| compound | space group | case | method | remark | result | expt. |
|---|---|---|---|---|---|---|
| rhombohedral Cu3Al2 | R-3m | - | r²SCAN | - | computed band gap E_g 0.0 eV | Cu3Al2 (δ): band gap = 0 eV (metallic, no gap) |
| YInS3 | P21/m | - | r²SCAN | - | volume per atom 28 A^3/atom | - |
| monoclinic C3AsN3F8(20-3) | C2/c | - | r2SCAN+rVV10 | perhaps lowered by a distortion | E_surf 0.1 J m-2 | - |
| Sr3InCrO6 | R-3c | - | r²SCAN | - | volume per atom 14 A^3/atom | - |
| monoclinic HfTeO5 | P21/c | - | r²SCAN | - | ΔE_f -2.1 eV/atom | - |
| monoclinic CuMg5O6 | C2/m | - | r²SCAN | - | G 110 GPa; Young modulus 271 GPa | - |
| rhombohedral ZnCN2 | R-3m | - | r2SCAN+rVV10 | - | crystallographic density D_x 4.18 g/cc; decomposition energy ΔE_d (compound minus competing phases) 29 meV atom⁻¹; energy of cohesion 4.88 eV/atom | - |
| Ta3P | P42/n | (120) surface | r²SCAN | - | work function 4.1 eV | - |
| filled skutterudite CeRu4Sb12 | - | - | r²SCAN | - | volume per atom 24 A^3/atom | - |
| cubic Na3SbSe4 | - | - | r2SCAN, averaged at 300 K, over all directions | - | direction-averaged hole mass 1.29 m_e | - |
| triclinic MgGaF5 | P-1 | - | r²SCAN | - | bulk modulus 81 GPa | - |
| orthorhombic LiCaSb | Pnma | - | HSE06 with spin-orbit coupling | - | computed band gap E_g 1.0 eV | - |
| rhombohedral GdMo16O44 | R-3 | - | r²SCAN | the magnetic order is undecided | maximum magnetic moment on an individual atom 6.87 μ_B; μ_0M 0.10 T; modulus of the electron spin polarization P(E_F) 86 %; FM stabilisation energy against the most favourable competing order 0.0 meV per magnetic atom | - |
| TiMoB2 | Amm2 | (001) surface | RPBE | - | E_ads(O) from RPBE -1.87 eV; E_ads(C) from RPBE -0.19 eV; carbon adsorption energy minus oxygen adsorption energy calculated with the RPBE functional 1.681 eV | - |
| tetragonal MgPt2Al(103) | P4/mmm | - | r²SCAN | - | work function 4.2 eV | - |
| monoclinic Ho2HgO4 | C2/m | - | r²SCAN | - | G 55 GPa; Young modulus 144 GPa | - |
| cubic Sr4Bi3 | I-43d | - | r2SCAN+rVV10 | - | net spin moment 0.0 μB per atom | - |
| C49 HfSi2 | Cmcm | - | r²SCAN | - | ΔE_f -0.6 eV/atom | - |
| hexagonal Zr9W4B | P63/mmc | - | LDA | - | bulk modulus 154 GPa | - |
| monoclinic ordered In0.75Al0.25N | Cm | - | r2SCANh | - | computed minimum direct band gap 1.37 eV; computed SOC-corrected band gap 1.38 eV; crystallographic density D_x 6.31 g/cc; decomposition energy ΔE_d (compound minus competing phases) 70 meV atom⁻¹ | - |
| Hf3ZrO | Cm | (021) surface | r2SCAN+rVV10 | - | E_surf 2.2 J m-2 | - |
| Fe2CoAl | Immm | - | r²SCAN | - | G 94 GPa; Young modulus 235 GPa | - |
| BiSe2 | R-3m | - | r2SCAN+D4 | - | net spin moment 0.0 μB per atom | - |
| monoclinic ordered NiGe0.5Si0.5 | P21/m | Fe interstitial | r²SCAN | with one Ni atom pushed out of its site, sensitive to the k-mesh, with the framework broken | binding energy (BE) of one additional Fe atom -1.25 eV | - |
| Ni5SiB | P4/nbm | - | r²SCAN | - | ΔE_f -0.3 eV/atom | - |
| hexagonal BaGaGe | P63/mmc | - | r²SCAN | - | volume per atom 28 A^3/atom | - |
| hexagonal Nb2SnB | P63/mmc | - | r²SCAN | - | crystallographic density D_x 7.97 g/cc; decomposition energy ΔE_d (compound minus competing phases) 27 meV atom⁻¹; energy of cohesion 6.03 eV/atom; electronic DOS g(E_F) 0.51 per eV per atom | - |
| tetragonal Ru3AuAl4 | P4/mmm | - | r²SCAN | - | net spin moment 0.0 μB per atom | - |
| orthorhombic Sr2PdO3 | Immm | - | HSE06 | - | ΔE_f -2.1 eV/atom | - |
| tetragonal Ca4Bi2O(001) | I4/mmm | - | the study of adsorption in HSE06 (starting from r2SCAN+rVV10's structures) | at this coverage | H adsorption energy (HSE06) 1.17 eV | - |
| Ti3GaC | Cmcm | interstitial P | r²SCAN | - | binding energy (BE) of one additional P atom -1.33 eV; change in cell volume induced by one extra phosphorus atom 18.1 Å3; M_tot(host cell + one P atom) − M_tot(host cell) 0.00 μ_B | - |
| orthorhombic Ag2HgGeSeS3 | Pmn21 | - | r2SCAN+rVV10 | - | net spin moment 0.0 μB per atom | - |